{"compound": "FeCu2Au", "space_group": "R-3m, #166", "method": "vdW-DF-cx", "theoretical energy band gap [eV]": 0.0}
{"compound": "bridgmanite (MgSiO3)", "space_group": "Pnma", "method": "DFT (PBEsol)", "Debye temperature derived from elastic moduli [K]": 1047, "measured": "Debye temperature = 1094 K (perovskite, from elastic constants, from room-temperature mean sound velocity)"}
{"compound": "Be2GeSiAs4", "space_group": "I-4, #82", "method": "PET-OMAD-S (machine-learned potential)", "mean atomic volume [Å³ per atom]": 19}
{"compound": "Li4CdN2", "space_group": "C2/m", "system": "-2.4% biaxial strain in the (0001) plane", "method": "r2SCAN+D4", "mean atomic volume [Å³ per atom]": 10}
{"compound": "SnBr2I2", "space_group": "C2/c, #15", "system": "P = 1.5 GPa", "method": "rev-vdW-DF2", "mean atomic volume [Å³ per atom]": 36}
{"compound": "SrCuPb", "space_group": "P6_3/mmc, #194", "method": "MS0", "remark": "doubtful: it relaxed to a cell whose proportions differ from the given one's by over 8%", "electronic density of states near the Fermi level (within about 0.2 eV) [states/eV per atom]": 0.879}
{"compound": "LiCa2AgCl6", "space_group": "R3, #146", "system": "(0001) plane strained biaxially by -1%", "method": "rSCAN", "theoretical energy band gap [eV]": 4.3}
{"compound": "InAlS2", "space_group": "R-3m, #166", "method": "DFT (PBEsol)", "electronic density of states near the Fermi level (within about 0.2 eV) [states/eV per atom]": 0.096, "polycrystalline shear modulus in the Voigt-Reuss-Hill approximation [GPa]": 25.97, "Young's modulus (Voigt–Reuss–Hill average) [GPa]": 68.56, "elastic constant C11 [GPa]": 118.9, "elastic constant C12 [GPa]": 37.18, "elastic constant C13 [GPa]": 34.39}
{"compound": "Hf5Sb4", "space_group": "P6_3/mcm, #193", "method": "r2SCAN+SOC", "formation enthalpy [eV per atom]": -0.5}
{"compound": "Mg3MnO4", "space_group": "Pmmm, #47", "system": "(010) plane strained biaxially by +0.8%", "method": "hybrid DFT (HSE06)", "largest atomic spin magnetic moment [μ_B]": 4.340}
{"compound": "CsBe4As3", "space_group": "P4/mmm", "method": "mBEEF", "mean atomic volume [Å³ per atom]": 19}
{"compound": "Ga2SeS", "system": "sheet", "method": "DFT (r2SCAN)", "lattice parameter a [Å]": 3.679, "avg. NN distance r_NN [Å]": 2.399, "thickness between the outermost atoms [Å]": 4.667}